Computed values

A Sc–Li defect pair (Sc_Mg–Li_Mg) in magnesium oxide (MgO) (charge +1, spin 1/2, about Cs symmetry, nucleus: O with 1 Sc at 2.06 Å, 4 Mg at 2.09 to 2.14 Å and 1 Li at 2.22 Å, 3.01 Å from the atom with the most spin, mean of 2 alike) was studied in r²SCAN on HSE06 geometries (remark: HSE06, which gave the structure, may spread the hole too far; in a test radical the isotropic part was over 25% off the all-electron value), where its isotropic hyperfine interaction with the oxygen-17 nucleus equals -1.69 MHz and its ¹⁷O dipolar hyperfine coupling T (A∥ = a_iso + 2T) equals -3.33 MHz. Within DD-PBE0 on HSE06 geometries, a Ge–C defect pair (Ge_Ga–C_O) in beta-Ga₂O₃ (charge 0, spin 1/2, on the Ga site with 4 O at a mean 1.84 Å and the O site with 3 Ga at a mean 1.87 Å, about C1 symmetry, nucleus: O with 3 Ga at 1.85 to 1.94 Å, 2.96 Å from the atom with the most spin) is found to have an isotropic hyperfine interaction with the oxygen-17 nucleus of -11.5 MHz, a ¹⁷O dipolar hyperfine coupling T (A∥ = a_iso + 2T) of -4.58 MHz, a quadrupolar coupling constant χ of oxygen-17 of 6.62 MHz and an atomic spin population (Voronoi partitioning) of 0.031 electrons.